DFT results

formula; symmetry; theory; result; experiment
CoPtBe2; Fm-3m; r2SCAN meta-GGA; bulk modulus 225 GPa; -
Ra2BiTaO6; R32, No. 155; HSE06 hybrid DFT; theoretical band gap 3.05 eV; -
Cs2VF6; P63mc, No. 186; r2SCAN+rVV10; "spin polarisation of a current along its best direction 0.0 %; largest altermagnetic splitting 0.00 eV; mean altermagnetic splitting 0.000 eV; lead of the best altermagnetic order over the best other 0.0 meV per magnetic atom"; -
(SCl2)(POCl3); P21/m, No. 11; r2SCAN+rVV10; formation energy -0.87 eV/atom; -
Ac4NiMn3O12; R-3, No. 148; r2SCAN+U fit to orders, Monte Carlo; Curie temperature by the fit to orders 443 K; -
PdF2; I41/amd, No. 141; r2SCAN linear response, Monte Carlo; Néel temperature by linear response 241 K; PdF2 (cubic (fluorite-type), Pa-3): Néel temperature = 190 K
BaIrF6; R-3m; DFT (PBE); "largest atomic moment 0.49 μB; magnetisation 0.09 T; size of the spin polarisation at Fermi level 100 %; lead of parallel spins over the best other order 1 meV per magnetic atom"; -
UZrO4Cl2; Amm2; r2SCAN+rVV10; "density 5.38 g/cm³; energy above competing phases 188 meV/atom; cohesive energy 6.14 eV/atom"; -
Cr2SbO6; P42/mnm, No. 136; r2SCAN+U; "largest atomic moment 2.16 μB; magnetisation 0.63 T; size of the spin polarisation at Fermi level 100 %; lead of parallel spins over the best other order 25 meV per magnetic atom"; -
Cr2CuH2; I4/mmm; DFT (PBEsol); volume 7.9 Å³/atom; -
La2MgAl3; P63/mmc, No. 194; r2SCAN meta-GGA; volume 23.6 Å³/atom; -
CaGdReO6; C222; r2SCAN meta-GGA; volume 14.5 Å³/atom; -
Fe2ZrBr10; C2/m; r2SCAN+rVV10; formation energy -1.00 eV/atom; -
half-Heusler ZrPdPb; -; DFT (PBE); "density 9.88 g/cm³; energy above competing phases -46 meV/atom; cohesive energy 4.80 eV/atom"; -
KCu3Se2; C2/m; r2SCAN meta-GGA; formation energy -0.52 eV/atom; -
Fe11Co3Au2; Pm-3m, No. 221; r2SCAN meta-GGA; volume 12.5 Å³/atom; -